Computed values

crystal & space group & theory & remark & electron effective mass [m_e] \\
\hline
InGaBAs3 & Cm, No. 8 & HSE06 hybrid DFT & - & 0.27 \\
Au2GaAlO4 & P-6m2 & TASK & - & 0.60 \\
Mg2Ga2S3Te2 & P-3m1, No. 164 & rev-vdW-DF2 & - & 0.29 \\
BaSiTe3 & C2/m, No. 12 & DFT (PBEsol) & doubtful: two programs disagree under PBEsol & 0.89 \\
BaSrBiI & R3m & DFT-LDA & - & 0.33 \\
Ag2InAlO4 & P-3m1, No. 164 & DFT (PBEsol) & - & 0.37 \\
Ba2CaZnO4 & Cmmm, No. 65 & HLE17 & - & 0.46 \\
CdZn2STe2 & I-4m2, No. 119 & AM05 & - & 0.08 \\